Simulation summary

Ag4CaCdN2I2 [I4/mmm] by DFT-PBEsol (remark: doubtful: the cell and its end members may not have kept one structure) => excess enthalpy over a mechanical mixture of P4/mmm Ag2CaNI and P4/mmm Ag2CdNI -22.19 meV atom⁻¹